Computed values

DD-RSH-CAM run on zinc-blende BAs, C at an interstitial site finished: nearest-neighbour C–B distance, charge state +1 = 1.42 Å, nearest-neighbour C–B distance, charge state 0 = 1.52 Å